DFT results

r2SCAN meta-GGA predicts that a Zn atom (bonded to 4 O; 3.40 Å from the defect) at an O vacancy with one H 2.4 Å away (charge -1; as H on metal; the missing O was bonded to 2 In, 1 Ga and 1 Zn; the metals nearest to the vacant site are In at 1.7 Å, Ga at 1.9 Å, Zn at 2.3 Å, In at 2.6 Å and Zn at 3.4 Å) in amorphous indium gallium zinc oxide with an atomic ratio of In:Ga:Zn = 1:3:6 (remark: such values missed their lab check; a learned potential made the glass; it may ionize in a larger cell; metals trap two of the electrons, and in HSE06 such forms are almost never as stable as charge +1) has a quadrupole coupling C_Q of ⁶⁷Zn of 23.4 MHz and a field-gradient asymmetry η of 0.35. r2SCAN meta-GGA gives a Zn atom (bonded to 4 O at 1.91 to 2.02 Å) in amorphous In-Zn-O with In:Zn = 1:3 (quenched, defect-free, sample ID 7) (remark: such values missed their lab check; a learned potential made the glass) a quadrupole coupling C_Q of ⁶⁷Zn of -14.4 MHz and a field-gradient asymmetry η of 0.77. HSE06 on r2SCAN geometries predicts that a Zn atom (bonded to 4 O; 3.74 Å from the defect) at interstitial H (charge -1; as a hydroxyl; nearest metals Zn at 2.4 Å, Zn at 2.4 Å, Zn at 2.6 Å, Zn at 2.7 Å and Zn at 3.2 Å) in amorphous Ga-Zn-O with Ga:Zn = 1:1 (remark: such values missed their lab check; a learned potential made the glass; metals trap two of the electrons; includes a lasting rearrangement of the glass) has a quadrupole coupling C_Q of ⁶⁷Zn of -29.1 MHz. HSE06 on r2SCAN geometries predicts that a Zn atom (bonded to 4 O at 1.93 to 2.00 Å) in amorphous indium gallium zinc oxide with an atomic ratio of In:Ga:Zn = 1:3:2 (quenched, defect-free, sample ID 6) (remark: such values missed their lab check; a learned potential made the glass) has a quadrupole coupling C_Q of ⁶⁷Zn of 22.4 MHz. HSE06 on r2SCAN geometries gives a Zn atom (bonded to 4 O at 1.91 to 2.04 Å) in amorphous Ga-Zn oxide (Ga:Zn = 1:5) (defect-free, quenched sample 4) (remark: such values missed their lab check; a learned potential made the glass) a quadrupole coupling C_Q of ⁶⁷Zn of 22.7 MHz. HSE06 on r2SCAN geometries predicts that a Zn atom (bonded to 4 O; to 5 O without the defect; 3.87 Å from the defect) at an O vacancy holding one H (charge -1; as H on metal; the missing O was bonded to 4 Zn; nearest metals Zn at 1.7 Å, Zn at 1.8 Å, Zn at 2.3 Å, Zn at 3.2 Å and Zn at 3.4 Å) in amorphous In-Zn-O with In:Zn = 1:2 (remark: such values missed their lab check; a learned potential made the glass; it may ionize in a larger cell; metals trap two of the electrons, and in HSE06 such forms are almost never as stable as charge +1; includes a lasting rearrangement of the glass; the sign means little, as η is near 1) has a quadrupole coupling C_Q of ⁶⁷Zn of 10.8 MHz. r2SCAN meta-GGA gives a Zn atom (bonded to 4 O at 1.88 to 2.02 Å) in amorphous indium gallium zinc oxide with an atomic ratio of In:Ga:Zn = 3:1:1 (quenched, defect-free, sample ID 6) (remark: such values missed their lab check; a learned potential made the glass) a quadrupole coupling C_Q of ⁶⁷Zn of 22.7 MHz and a field-gradient asymmetry η of 0.50. HSE06 on r2SCAN geometries predicts that a Zn atom (neighbours O at 1.98, 1.99 and 2.00 Å; H at 1.60 Å; nearest metal Zn at 2.77 Å; 1.6 Å from the defect) at an O vacancy holding two H (charge 0; as two H on metals; the missing O was bonded to 1 Ga and 2 Zn; nearest metals Ga at 1.9 Å, Zn at 1.9 Å, Zn at 2.1 Å, Zn at 3.1 Å and Ga at 3.3 Å) in amorphous indium gallium zinc oxide with an atomic ratio of In:Ga:Zn = 1:1:2 (remark: such values missed their lab check; a learned potential made the glass; the sign means little, as η is near 1) has a quadrupole coupling C_Q of ⁶⁷Zn of -17.3 MHz and a field-gradient asymmetry η of 0.88. r2SCAN meta-GGA predicts that a Zn atom (bonded to 4 O; 3.98 Å from the defect) at an O vacancy holding two H (charge +2; as one H on metal and a hydroxyl; the missing O was bonded to 3 In and 1 Zn; nearest metals In at 2.1 Å, In at 2.1 Å, Zn at 2.5 Å, In at 2.6 Å and Zn at 3.2 Å) in amorphous indium gallium zinc oxide with an atomic ratio of In:Ga:Zn = 2:1:3 (remark: such values missed their lab check; a learned potential made the glass; the sign means little, as η is near 1) has a quadrupole coupling C_Q of ⁶⁷Zn of 12.6 MHz and a field-gradient asymmetry η of 0.97. r2SCAN meta-GGA predicts that a Zn atom (bonded to 5 O; to 4 O without the defect; 2.53 Å from the defect) at interstitial H (charge +1; as a hydroxyl; nearest metals Ga at 2.2 Å, Ga at 2.4 Å, Zn at 2.5 Å, Zn at 2.7 Å and Zn at 2.9 Å) in amorphous Ga-Zn-O with Ga:Zn = 1:2 (remark: such values missed their lab check; a learned potential made the glass) has a quadrupole coupling C_Q of ⁶⁷Zn of -19.8 MHz and a field-gradient asymmetry η of 0.66. HSE06 on r2SCAN geometries predicts that a Zn atom (bonded to 4 O; to 5 O without the defect; 2.29 Å from the defect) at interstitial H (charge -1; as a hydroxyl; nearest metals Zn at 2.3 Å, Zn at 2.3 Å, Zn at 2.5 Å, Zn at 2.5 Å and In at 2.6 Å) in amorphous In-Zn oxide (In:Zn = 1:5) (remark: such values missed their lab check; a learned potential made the glass; it may ionize in a larger cell; metals trap two of the electrons, and in HSE06 such forms are almost never as stable as charge +1; the sign means little, as η is near 1) has a quadrupole coupling C_Q of ⁶⁷Zn of -22.1 MHz. LAK on r2SCAN geometries predicts that a Zn atom (bonded to 5 O; 3.75 Å from the defect) at interstitial H (charge -1; as H on metal; nearest metals Ga at 1.7 Å, Ga at 1.8 Å, Zn at 2.7 Å, Zn at 3.0 Å and Ga at 3.1 Å) in amorphous Ga-Zn oxide (Ga:Zn = 2:1) (remark: such values missed their lab check; a learned potential made the glass; usually not the lowest form at this charge) has a quadrupole coupling C_Q of ⁶⁷Zn of -12.9 MHz. HSE06 on r2SCAN geometries gives a Zn atom (bonded to 5 O; 3.45 Å from the defect) at interstitial H (charge -1; as H on metal; nearest metals Ga at 1.7 Å, Ga at 1.9 Å, Ga at 2.8 Å, Ga at 2.9 Å and In at 3.3 Å) in amorphous indium gallium zinc oxide with an atomic ratio of In:Ga:Zn = 3:2:1 (remark: such values missed their lab check; a learned potential made the glass; usually not the lowest form at this charge; the sign means little, as η is near 1) a quadrupole coupling C_Q of ⁶⁷Zn of -11.7 MHz. r2SCAN meta-GGA predicts that a Zn atom (bonded to 4 O at 1.88 to 1.97 Å) in amorphous indium gallium zinc oxide with an atomic ratio of In:Ga:Zn = 1:4:1 (quenched, defect-free, sample ID 7) (remark: such values missed their lab check; a learned potential made the glass) has a quadrupole coupling C_Q of ⁶⁷Zn of 14.8 MHz and a field-gradient asymmetry η of 0.46. r2SCAN meta-GGA predicts that a Zn atom (bonded to 4 O; 3.49 Å from the defect) at interstitial H (charge -1; as a hydroxyl; nearest metals In at 2.6 Å, In at 2.8 Å, In at 2.8 Å, In at 2.8 Å and In at 3.2 Å) in amorphous In-Zn-O with In:Zn = 2:1 (remark: such values missed their lab check; a learned potential made the glass; it may ionize in a larger cell; metals trap two of the electrons, and in HSE06 such forms are almost never as stable as charge +1; includes a lasting rearrangement of the glass) has a quadrupole coupling C_Q of ⁶⁷Zn of 27.2 MHz and a field-gradient asymmetry η of 0.55. r2SCAN meta-GGA gives a Zn atom (bonded to 5 O; 3.90 Å from the defect) at interstitial H (charge -1; as H on metal; nearest metals In at 1.8 Å, In at 1.9 Å, Zn at 2.9 Å, Zn at 3.0 Å and Zn at 3.2 Å) in amorphous In-Zn oxide (In:Zn = 1:1) (remark: such values missed their lab check; a learned potential made the glass; usually not the lowest form at this charge) a quadrupole coupling C_Q of ⁶⁷Zn of -20.8 MHz and a field-gradient asymmetry η of 0.54. LAK on r2SCAN geometries predicts that a Zn atom (bonded to 4 O; 3.34 Å from the defect) at interstitial H (charge -1; as H on metal; nearest metals Zn at 1.7 Å, In at 1.9 Å, Zn at 2.2 Å, Zn at 3.3 Å and In at 3.5 Å) in amorphous In-Ga-Zn oxide (In:Ga:Zn = 5:1:6) (remark: such values missed their lab check; a learned potential made the glass; usually not the lowest form at this charge) has a quadrupole coupling C_Q of ⁶⁷Zn of 26.7 MHz. LAK on r2SCAN geometries predicts that a Zn atom (bonded to 5 O; 3.93 Å from the defect) at an O vacancy with one H 2.6 Å away (charge -1; as H on metal; the missing O was bonded to 2 In and 2 Zn; the metals nearest to the vacant site are In at 1.6 Å, In at 2.0 Å, Zn at 2.2 Å, Zn at 2.3 Å and Ga at 3.4 Å) in low-density amorphous InGaZnO4 (5.24 g/cm³) (remark: such values missed their lab check; a learned potential made the glass; metals trap two of the electrons, and in HSE06 such forms are almost never as stable as charge +1) has a quadrupole coupling C_Q of ⁶⁷Zn of 13.7 MHz. HSE06 on r2SCAN geometries predicts that a Zn atom (bonded to 4 O; to 5 O without the defect; 2.33 Å from the defect) at an O vacancy with one H 3.7 Å away (charge -1; as H on metal; the missing O was bonded to 1 In, 1 Ga and 2 Zn; the metals nearest to the vacant site are Zn at 1.6 Å, In at 2.0 Å, In at 2.2 Å, Zn at 2.3 Å and Ga at 3.0 Å) in amorphous indium gallium zinc oxide with an atomic ratio of In:Ga:Zn = 4:2:3 (remark: such values missed their lab check; a learned potential made the glass; it may ionize in a larger cell; metals trap two of the electrons, and in HSE06 such forms are almost never as stable as charge +1) has a quadrupole coupling C_Q of ⁶⁷Zn of 16.1 MHz.